Simulation summary

When an In3P2As(100) slab in I-4m2 (6.4 Å thick film) is calculated with HSE06, the calculated smallest valence-to-conduction band gap at the same k-point is 1.662 eV.
We ran r2SCAN on diamond cubic Sn and found that its density of states N(E) averaged over approximately EF ± 0.4 eV is 0.053 states/eV per atom, its GH is 25.39 GPa, its aggregate Young's modulus Y (VRH) is 63.77 GPa, its C11 is 67.56 GPa, its C12 is 31.54 GPa and its C44 is 31.95 GPa. In experiments on it, the C11 is 69 GPa (gray tin, 300 K), the C12 is 29 GPa (diamond) and the C44 is 36.2 GPa (semiconducting form). In experiments on Sn (I41/amd), the shear modulus is 20.8 GPa and the Young's modulus is 55 GPa (298 K).
When a Ga5PAs4(11-20) slab in R3m (8.1 Å thick film) is calculated with r2SCAN, the ionization potential is 5.3 eV.
We ran EAM (force field) on Co5Cu in Cm and found that its bulk modulus K is 177 GPa.
When a (001) surface slab of Li4NH (ca. 10 Å thick, outermost lithium exchanged for silver) is calculated with PBE0@PBE, the ionization potential is 5.9 eV.
We ran TPSS on a B4 MgO(10-10) slab (8.6 Å thick film) and found that its ionization potential is 5.4 eV. Measurements on MgO (Fm-3m) find an ionisation energy of 6.7 eV (MIES).
We ran r2SCAN on a TaRu(11-20) slab in R-3m (8.7 Å thick film) and found that its work function Φ is 4.0 eV.
We ran LDA (VWN) on the (100) surface of PdAu3 in I4/mmm (6.1 Å film) and found that its density of states N(E) averaged over approximately EF ± 0.2 eV is 0.382 states/eV per atom.
When an InGa2As3(100) slab in Imm2 (6.1 Å thick film) is calculated with HSEsol, the ionization potential is 5.4 eV.
When LiAgTa2O6 in R32 is calculated with PBEsol, the electron band mass is 0.59 m_e.
When MgZnSe2 in P3m1 is calculated with PBE, the min. optical phonon freq. at Γ (imag. as negative) is 37.12 cm⁻¹ and the mean high-frequency relative permittivity is 5.872.
We ran SevenNet-0 (machine-learned potential) on Br substituting for S (Br_S) (next to 3 Ta) in TaMoS4 in P-6m2 (1 of 16 replaced) (remark: doubtful: it includes the strain energy of another functional's geometry) and found that its ΔE_sub is 0.1 eV.
We ran AM05 on Si2GeSn in R3m and found that its calculated energy separation between the highest filled and lowest empty states is 0.000 eV.
We ran r2SCAN on a neutral vacant Ti site (Va_Ti) (site 1 of 2) in NbWTi2O8 in Pm (calculated in a cell of 24 atoms) and found that its mean radial shift ⟨Δr⟩ of the defect's first neighbours (negative if inward) is 0.153 Å and its maximum host-atom displacement is 0.266 Å.
We ran LDA on PdNi3 in P4/mmm and found that its density of states N(E) averaged over approximately EF ± 0.4 eV is 1.633 states/eV per atom and its maximum local spin moment is 0.710 μB.
We ran PBE on a neutral C vacancy (next to 3 Ge and 1 Si) in Ge3Si3C2 in P3m1 (32-atom cell, from the pure elements) and found that its formation enthalpy is -0.3 eV.